Simulation summary

r2SCAN+rVV10 predicts that the band of the O-H stretch of weakly hydrogen-bonded OH bonded to Si (the lower in wavenumber of 2 such; 2 modes per cell) at the reacting site before the step O-H* + Mo(NtBu)2(NMe2)2 → O-Mo(NtBu)2(NMe2)* + HNMe2 on OH-terminated α-cristobalite SiO2(101) with 4.9 single Si-OH groups per nm² (A_cell = 1.6 nm²) (remark: not checked against measurements) has an infrared intensity I_⊥ (per cell, field perpendicular to the surface plane) of 36 km/mol.

PBEsol predicts that the band of the Si-N stretch of N bonded to two C, Hf and Si (mixed with the symmetric Si-C stretch of CH3 bonded to Si; one mode per cell) at the reacting site after the step O-H* + SiMe2(NMe2)2 → O-SiMe2(NMe2)* + HNMe2 on hydroxylated m-HfO2(-111) with 2.3 terminal and 2.3 bridging OH groups per nm² (A_cell = 1.3 nm²) (remark: not checked against measurements; the product may have lower forms; rough, from few k-points) has an in-plane infrared intensity I_x + I_y per cell of 46 km/mol.

r2SCAN+rVV10 predicts that the band of the Al-O stretch of OH bonded to two Al and Hf (mixed with the C-C stretch of CH3 bonded to C; one mode per cell) at the reacting site after the step O-H* + Hf(MeCp)2Me(OMe) → O-Hf(MeCp)2(OMe)* + CH4 on hydroxylated α-Al2O3(0001), with 15.3 bridging OH per nm² (1.4 nm² cell) (remark: the product may have lower forms) has a bond length averaged over the stretching bonds of 1.853 angstrom, a Cartesian harmonic force constant k coupling the two atoms along their bond of 7.6 eV/Å² and a contrib. of named motion to band of 33 %.

r2SCAN gives Au_Si in 4H-SiC (P63mc, hexagonal) (4H polytype, charge -3, on the Si site with 4 C at 1.89 to 1.90 Å, atom: C with 3 Si at 1.80 Å and 1 Au at 2.18 Å, 2.2 Å from the defect) a QTAIM atomic charge of C in the ground state of -2.48 e and a change in C Bader charge relative to the perfect crystal of 0.25 e.

HSE06 predicts that the Sn_Si–Au_Si pair in c-Si (charge +1, spin 1, about C3v symmetry, nucleus: Si with 3 Si at 2.34 to 2.37 Å and 1 Sn at 2.54 Å, 4.24 Å from the atom with the most spin, mean of 3 alike) (remark: the ground state is unsure; the isotropic part lacks core polarization) has a ²⁹Si Fermi contact term of -2.48 MHz and an anisotropic HF interaction constant b for ²⁹Si (defined by A∥ = a + 2b) of -1.62 MHz.